DFT results

diamond-cubic Ge, complex of a Bi substitutional and the F interstitial, at the measured lattice, charge 0 / r2SCAN / Bader effective charge of an individual Ge atom at a distance of 0.4 Å from the defect center 0.37 e / 3-atom average of the Ge net atomic charge (Bader) at 2.5 Å from the defect center 0.01 e / 3-atom average of the Ge net atomic charge (Bader) at 4.0 Å from the defect center 0.12 e / 3-atom average of the Ge net atomic charge (Bader) at 4.2 Å from the defect center -0.03 e / 3-atom average of the Ge net atomic charge (Bader) at 4.7 Å from the defect center 0.05 e / Bader effective charge of an individual Ge atom at a distance of 4.8 Å from the defect center 0.00 e